Crystal & System & Functional & Remark & Energy to dissolve cubic bixbyite Gd2O3 in the host and precipitate monoclinic HfO2 [eV per Gd] \\
\hline
vacuum-separated Hf0.5Zr0.5O2 (101) slab containing 6 cation planes and constructed from the tetragonal structure (space group P42/nmc) & indexed on a 3.6 × 3.6 × 5.2 Å cell, Hf and Zr in alternate planes, with 2 H2O taken up on each face, doped with 2 Gd for Hf and 1 O vacancy per 45 Å² cell, dopants in the outermost cation layer at the face with the higher vacuum level before doping & r²SCAN on r²SCAN+rVV10 geometries & not checked against measurements & -0.710 \\